1. tricopper silicide (P6_3/mmc): DFT-r2SCAN V/N 11.7 Å^3/atom
2. BaPb3Cu4Te8 (I4mm): MACE-MPA-0 (machine-learned potential) V/N 30.7 Å^3/atom